Computed values

| crystal | case | functional | remark | E_ads before reaction (negative = bound) [eV] | best-site reaction energy including product desorption, from separated reactants to separated products (best of the sites found) [eV] |
|---|---|---|---|---|---|
| α-cristobalite SiO2(101) with 4.9 single silanols per nm² | reaction O-H* + VCp2 → O-V(C5H5)* + CpH (first ligand exchange), 1.63 nm² cell | rev-vdW-DF2//r2SCAN+rVV10 | not checked against measurements | -0.62 | 0.52 |